compound & case & method & shortest Mn-Rh contact [Å] & Bader charge on the manganese solute [e] & solute-induced expansion normal to the boundary (relative to the clean boundary) [Å] & local magnetic moment on the Mn solute [μB] \\
\hline
manganese at a Σ5 coincidence-site-lattice symmetric tilt boundary in fcc Rh, (210) plane and [001] tilt axis & substituting for Rh, 1.24 solute atoms per nm² & r²SCAN & 2.78 & 0.91 & 0.01 & 4.05 \\